## ordered Hg$_{0.6}$Zn$_{0.4}$Se (space group Cm), substitutional bismuth on the mercury site (Bi$_\text{Hg}$) (site 2 of 3), 1 in every 9 substituted
GGA-PBEsol results
remark: doubtful
energy of substitution: 0.93 eV

## MgCoCrS4 (space group Imma), V substituting for Cr, 1 in 4
r²SCAN results
a: 7.034 Å
length of lattice vector b: 7.035 Å
c-axis lattice parameter: 10.06 Å
⟨d⟩ from the doped site to its 6 NNs: 2.430 Å
per-atom volume change ΔV/V$_{0}$: 0.317 %

## layered perovskite Sr$_{2}$RuO$_{4}$
GGA-PBEsol results
ΔH$_{f}$: -2.23 eV per atom

## USb$_{2}$O$_{6}$ (space group C2/m), sheet, layer count 1
rVV10 results
valence band maximum below the vacuum level: 6.43 eV

## TaNi$_{2}$Te$_{2}$ (space group Pnma), sheet, 2-layer slab
r2SCAN+rVV10 results
work function Φ: 4.47 eV

## TiPdPb (space group F$\bar{4}$3m), substitutional aluminum on the lead site (Al$_\text{Pb}$), 1 in every 8 substituted
r²SCAN results
energy of substitution: -0.35 eV

## ZrTi$_{2}$Ir$_{2}$RhIn$_{3}$ (space group Amm2)
r2SCAN+SOC results
remark: doubtful: it includes the strain energy of another functional's geometry
alloy formation enthalpy from the P$\bar{6}$2m parent compounds Zr$_{3}$Ir$_{2}$RhIn$_{3}$ and Ti$_{3}$Ir$_{2}$RhIn$_{3}$: 13.70 meV atom⁻¹

## HfZrAg(110) (space group I4mm), film 11.3 angstroms in thickness
HISS results
density of states within about 0.2 eV of the Fermi energy: 0.844 states/eV per atom

## K$_{2}$CdSiTe$_{4}$, (100) film, thickness ≈ 13 Å, indices referred to the ordered cell
LDA results
calculated minimum vertical band gap: 1.283 eV

## HfZrCTe (space group P$\bar{3}$m1)
GGA-PBEsol results
density of states within about 0.2 eV of the Fermi energy: 0.222 states/eV per atom
modulus of rigidity (Hill average): 104.4 GPa
Hill-averaged Young's modulus: 254.7 GPa
c$_{11}$: 268.6 GPa
c$_{12}$: 79.41 GPa
c$_{13}$: 96.54 GPa

## ordered La$_{2}$S$_{0.5}$Se$_{2.5}$(100) (space group Immm), film 8.6 angstroms in thickness
mBEEF results
calculated E$_{gap}$: 1.90 eV

## ordered PbSe$_{0.25}$Te$_{0.75}$ (space group C2/m), neutral lead vacancy (V$_\text{Pb}$) (site 2 of 5), 48-atom host supercell, chemical potentials taken from the elemental phases
BEEF-vdW results
remark: doubtful: it includes the strain energy of another functional's geometry
E$_{form}$: 1.94 eV

## Ta$_{5}$NbAs$_{3}$P$_{3}$ (space group P3m1), substitutional boron on the phosphorus site (B$_\text{P}$) (site 1 of 3), 1 in every 9 substituted
r²SCAN results
energy of substitution: 2.56 eV

## Ta$_{2}$Nb$_{2}$MoSe$_{10}$ (space group R3m), neutral tantalum vacancy (V$_\text{Ta}$) (site 2 of 2), 45-atom host supercell, chemical potentials taken from the elemental phases
vdW-DF results
remark: doubtful: it includes the strain energy of another functional's geometry
E$_{form}$: 3.45 eV

## V$_{2}$SnPt$_{2}$Se$_{10}$ (space group Cm)
rVV10 results
density of states within about 0.4 eV of the Fermi energy: 0.442 states/eV per atom
spin polarization around the Fermi energy: 45.13 %
maximum local spin moment: 1.357 μ_B

## HfTaFe$_{4}$ (space group F$\bar{4}$3m)
r²SCAN results
a: 6.938 Å